| compound | space group | functional | result |
|---|---|---|---|
| La-Ag-Zn compound LaAg2Zn10 | Fmmm, No. 69 | r2SCAN | avg. Bader charge (La) 1.42 e; avg. Bader charge (Ag) -0.42 e; avg. Bader charge (Zn) -0.06 e |
| TlCdCl3 | Pnma | r2SCAN+rVV10 | avg. Bader charge (Tl) 0.76 e; avg. Bader charge (Cd) 1.21 e; avg. Bader charge (Cl) -0.66 e |